First-principles data

CaZn17Al (R3m) / r2SCAN / reflectivity (450 nm): 78 % / reflectivity (550 nm): 78 % / reflectivity (633 nm): 76 % / reflectivity (650 nm): 76 %
MgPt₂In₂ (Pmmn) / r2SCAN / reflectivity (450 nm): 42 % / reflectivity (550 nm): 64 % / reflectivity (633 nm): 71 % / reflectivity (650 nm): 72 %